We ran r²SCAN on Na2NiBiF7 [#46] and found that its net moment is 0.00 μB per atom. When SnC2O6 [#5] is calculated with SevenNet-0 (machine-learned potential), the bulk modulus is 82 GPa. We ran GGA-PBEsol on Co2Ni5 [Immm] (+1% uniaxial strain along [100]) and found that its density of states within about 0.2 eV of the Fermi level is 1.288 states/eV per atom, its spin polarisation near the Fermi level is -74.93 %, its largest spin moment on one atom is 1.647 μB, its energy relative to the unstrained cell is 0.941 meV/atom and its uniaxial stress, positive in tension is 2.882 GPa. We ran GGA-PBEsol on an isolated sheet of SnGeSe4 (biaxial strain ε_∥ = -2.4%) and found that its energy relative to the unstrained cell is 14.26 meV/atom and its mean in-plane stress, positive in tension is -2.481 N/m. When BaCaTi2O6 [#44] is calculated with GGA-PBEsol, the mean electron mass is 0.89 electron masses. When Cd3ZnS4 [Pm] is calculated with r²SCAN, the energy of formation is -0.83 eV per atom. When K4HfCO6 [Imm2] is calculated with GGA-PBEsol (remark: doubtful), the hole mass (harmonic mean over directions) is 7.880 m_e. We ran GGA-PBEsol on AuPZr2O6 [P4/mmm] and found that its energy of formation is -1.62 eV per atom.